Calculated properties

[PET-OMAD-S+D3(BJ) (machine-learned potential)] W3S3TeSe2 (Cm, monoclinic): lowest ω_opt(Γ) (< 0 if imaginary) = 129.5 cm^-1
[PBE+D3(BJ)] CdCl2-type CdBr2 (R-3m, rhombohedral), ultrathin sheet, 2L: cleaving energy = 0.21 J m-2
[DFT-PBE] BAs (I-4m2, tetragonal), (001) biaxial strain, ε∥ = -0.8%: a-axis length = 3.381 Å, lattice constant c = 4.831 Å
[DFT-PBEsol] HfTiSi2O8 (Imm2, orthorhombic): density ρ = 5.894 g/cm3, ⟨dNN⟩ = 1.800 Å, a-axis length = 6.199 Å, b = 6.367 Å, lattice constant c = 5.861 Å, average distance d_avg from Si to the 6 nearest atoms = 1.829 Å
[DFT (LDA)] ZrTiSe2Te2 (Pm, monoclinic), ultrathin sheet, 2L: cleaving energy = 0.35 J m-2
[DFT-PBEsol] YSc2N3(1 1 0) surface (I4/mmm, tetragonal), film thickness 9.3 Å: work function Φ = 3.26 eV
[DFT (r2SCAN)] RbCdScN2 (P-4m2, tetragonal): theoretical widest band gap in the vicinity of the Fermi level = 0.647 eV, theoretical energy gap between occupied and unoccupied states = 0.647 eV
[HSE06@PBE] Ga3AlN2P2 (Cm), (010) surface, 8.8 Å film: theoretical energy band gap = 2.30 eV
[SevenNet-0+D3(BJ) (machine-learned potential)] Cd3S2Se (P3m1, trigonal), neutral S monovacancy (site 4 of 4), 36-atom supercell, referenced to the pure elements: defect formation enthalpy ΔHf = 2.89 eV
[DFT-PBEsol] TaNbCN (P3m1, trigonal), neutral N-on-C antisite defect, 36-atom supercell, referenced to the pure elements: defect formation enthalpy ΔHf = -2.28 eV
[PBE+D3(BJ)] WMo3S5Se3 (Cm), neutral Se-on-S antisite (site 4 of 5), 24-atom cell: mean outward relaxation of the nearest neighbours around the defect = 0.025 Å, largest displacement of a host atom = 0.027 Å
[r2SCAN+D3(BJ)] Mg3ICl5 (P31m): theoretical widest band gap in the vicinity of the Fermi level = 5.518 eV, theoretical energy gap between occupied and unoccupied states = 5.518 eV
[DFT-PBEsol] Pb2SSe (R-3m): V/N = 26.9 Å³ per atom
[DFT-PBE] Ag: density of states within about 0.4 eV of the Fermi energy = 0.268 states/eV per atom
[DFT-PBE] LaSe, film with its surfaces parallel to the (001) planes, thickness ≈ 9 Å, Sc substituted for the outermost La: density of states within about 0.2 eV of the Fermi energy = 0.669 states/eV per atom
[DFT-PBEsol] HfZrNi2Al2 (P-62m, hexagonal), neutral Ni monovacancy (site 3 of 3), 36 atoms/cell: mean outward relaxation of the nearest neighbours around the defect = -0.119 Å, largest displacement of a host atom = 0.124 Å